Calculated properties

When TaPt2SSe5 (space group P3m1, no. 156) (ε_biax = +1.6% in the (0001) plane, all other strains zero) is calculated with HSE06+D3(BJ), the calculated electronic band gap is 0.00 eV.
When InAl4AsPSb3 (space group Cm) is calculated with revTPSS, the calculated electronic band gap is 0.87 eV.